Calculated properties

At the RPBE level, an ordered alloy with Cd on 1 of 16 Cu sites in Cu (Fm-3m) (neutral Cu15Cd cell of symmetry Im-3m, in tension along [110], other stresses relaxed) shows a true stress σ at a tensile strain of 7.5% of 3.63 GPa, a true stress σ at a tensile strain of 8.1% of 3.52 GPa, a true stress σ at a tensile strain of 8.8% of 3.47 GPa and a true stress σ at a tensile strain of 10% of 3.11 GPa.